First-principles data

| compound | system | theory | remark | E_th (thermochemical, 0 K) [eV] |
|---|---|---|---|---|
| gas-phase dissociative ionization e⁻ + FeCpMe(CO)2 → FeCpMe(CO) + CO⁺ + 2 e⁻ | - | r²SCAN-D4//ωB97X-D3(BJ) | not checked against measurements | 15.68 |
| gas-phase ion-pair formation e⁻ + AsMe2(tBu) → AsMe2⁻ + tBu⁺ + e⁻ | - | r²SCAN-D4//ωB97X-D3(BJ) | not checked against measurements | 8.34 |
| gas-phase dissociative ionization e⁻ + GeCl3(NMe2) → GeCl3 + NMe2⁺ (rearranged) + 2 e⁻ | - | ωB97M-V//ωB97X-D3(BJ) | not checked against measurements | 8.80 |
| gas-phase dissociative ionization e⁻ + Cu(acac)(PMe3) → Cu(PMe3)⁺ + acac + 2 e⁻ | acac: acetylacetonato | PBE0-D3(BJ)//ωB97X-D3(BJ) | not checked against measurements | 9.34 |
| the gas-phase dissociative ionization e⁻ + Co(CO)2(NO)(PMe3) → Co(CO)2(PMe3) + NO⁺ + 2 e⁻ | - | PBE0-D3(BJ)//ωB97X-D3(BJ) | not checked against measurements | 11.67 |
| the gas-phase dissociative ionization e⁻ + Zr(vinyl)(NMe2)3 → Zr(NMe2)3 + C2H3⁺ + 2 e⁻ | - | B2GP-PLYP-D3(BJ)//ωB97X-D3(BJ) | not checked against measurements | 12.21 |
| gas-phase dissociative electron attachment e⁻ + Sb(SiMe3)Cl2 → Sb(SiMe3)Cl + Cl⁻ | - | B2GP-PLYP-D3(BJ)//ωB97X-D3(BJ) | not checked against measurements | -0.19 |
| the gas-phase dissociative electron attachment e⁻ + BMe2(SiMe3) → BMe(SiMe3) + CH3⁻ | - | PBE0-D3(BJ)//ωB97X-D3(BJ) | not checked against measurements | 4.21 |
| gas-phase dissociative ionization e⁻ + NbCl4(OiPr) → NbCl3(OiPr) + Cl⁺ + 2 e⁻ | - | PBE0-D3(BJ)//ωB97X-D3(BJ) | not checked against measurements | 16.19 |
| gas-phase dissociative ionization e⁻ + LaCl3(NCMe) → LaCl2(NCMe)⁺ + Cl + 2 e⁻ | NCMe: acetonitrile | CCSD(T)//ωB97X-D3(BJ) | not checked against measurements | 10.43 |
| gas-phase ion-pair formation e⁻ + V(NMe2)4 → V(NMe2)3⁻ + NMe2⁺ (rearranged) + e⁻ | - | B2GP-PLYP-D3(BJ)//ωB97X-D3(BJ) | not checked against measurements | 8.60 |
| the gas-phase dissociative electron attachment e⁻ + Sn(hmds)(OH) → Sn(hmds)⁻ + OH | hmds: bis(trimethylsilyl)amido | ωB97M-V//ωB97X-D3(BJ) | not checked against measurements | 2.93 |
| gas-phase dissociative ionization e⁻ + As(OH)(OiPr)2 → As(OH)(OiPr)⁺ + OiPr + 2 e⁻ | - | B2GP-PLYP-D3(BJ)//ωB97X-D3(BJ) | not checked against measurements | 10.39 |
| electron-impact dissociative attachment of WHCl5 gas forming WCl5 and H⁻ | - | CCSD(T)//ωB97X-D3(BJ) | not checked against measurements | 0.63 |
| gas-phase dissociative ionization e⁻ + TiH(iPr)3 → Ti(iPr)3 + H⁺ + 2 e⁻ | - | ωB97M-V//ωB97X-D3(BJ) | not checked against measurements | 16.23 |
| gas-phase dissociative electron attachment e⁻ + SbH2(NEt2) → SbH2⁻ + NEt2 | - | ωB97M-V//ωB97X-D3(BJ) | not checked against measurements | 0.64 |
| electron-impact dissociative attachment of MgCl(NiPr2) gas forming Mg(NiPr2) and Cl⁻ | - | ωB97M-V//ωB97X-D3(BJ) | not checked against measurements | 1.45 |
| gas-phase ion-pair formation e⁻ + SiEt3Cl → SiEt2Cl⁻ + C2H5⁺ + e⁻ | - | CCSD(T)//ωB97X-D3(BJ) | not checked against measurements | 10.26 |
| gas-phase ion-pair formation e⁻ + MnCp(CO)2(OH2) → MnCp(CO)(OH2)⁻ (as loosely held pieces) + CO⁺ + e⁻ | - | B2GP-PLYP-D3(BJ)//ωB97X-D3(BJ) | not checked against measurements; the double hybrid and the other functionals disagree | 15.98 |
| the gas-phase dissociative ionization e⁻ + Ti(OMe)3(OSiMe3) → Ti(OMe)2(OSiMe3) + OCH3⁺ (rearranged) + 2 e⁻ | - | r²SCAN-D4//ωB97X-D3(BJ) | not checked against measurements | 11.55 |
| gas-phase dissociative ionization e⁻ + YCl2(OtBu) → YCl2 + OtBu⁺ (rearranged) + 2 e⁻ | - | ωB97M-V//ωB97X-D3(BJ) | not checked against measurements | 11.02 |
| gas-phase dissociative electron attachment e⁻ + Mg(OH)(Me-amd) → Mg(OH)⁻ + Me-amd | Me-amd: N,N'-dimethylacetamidinato | CCSD(T)//ωB97X-D3(BJ) | not checked against measurements | 3.26 |
| the gas-phase ion-pair formation e⁻ + ZrCl3(NiPr2) → ZrCl3⁻ + NiPr2⁺ (rearranged) + e⁻ | - | r²SCAN-D4//ωB97X-D3(BJ) | not checked against measurements; a ground state's spin is unsure | 7.22 |
| the gas-phase dissociative ionization e⁻ + Ti(NMe2)3(SMe) → Ti(NMe2)2(SMe) + NMe2⁺ (rearranged) + 2 e⁻ | - | r²SCAN-D4//ωB97X-D3(BJ) | not checked against measurements | 9.37 |
| the gas-phase dissociative ionization e⁻ + ScCl3(PMe3) → ScCl3⁺ + PMe3 + 2 e⁻ | - | PBE0-D3(BJ)//ωB97X-D3(BJ) | not checked against measurements | 12.39 |
| dissociative ionization of gaseous Si(NiPr2) by electron impact yielding Si⁺ + NiPr2 + 2 e⁻ | - | CCSD(T)//ωB97X-D3(BJ) | not checked against measurements | 12.00 |
| gas-phase dissociative ionization e⁻ + Nb(O)Et3 → NbEt3⁺ + O + 2 e⁻ | - | r²SCAN-D4//ωB97X-D3(BJ) | not checked against measurements | 13.29 |
| gas-phase dissociative electron attachment e⁻ + HfH(NMe2)2 → HfH(NMe2) + NMe2⁻ | - | CCSD(T)//ωB97X-D3(BJ) | not checked against measurements; the spin-orbit correction may lower a closed shell slightly too much | 3.42 |
| gas-phase dissociative electron attachment e⁻ + GaMe3(thf) → GaMe3⁻ + THF | thf: tetrahydrofuran | r²SCAN-D4//ωB97X-D3(BJ) | not checked against measurements | 0.68 |
| gas-phase dissociative electron attachment e⁻ + Cu(acac)(PMe3) → Cu(PMe3)⁻ (as loosely held pieces) + acac | acac: acetylacetonato | PBE0-D3(BJ)//ωB97X-D3(BJ) | not checked against measurements | 3.72 |
| gas-phase DI process e⁻ + CoCl2(C4H8O) → CoCl(C4H8O)⁺ + Cl + 2 e⁻ | thf: tetrahydrofuran | ωB97M-V//ωB97X-D3(BJ) | not checked against measurements | 10.78 |
| gas-phase dissociative ionization e⁻ + SiCl2(OtBu) → SiCl(OtBu)⁺ + Cl + 2 e⁻ | - | CCSD(T)//ωB97X-D3(BJ) | not checked against measurements | 11.44 |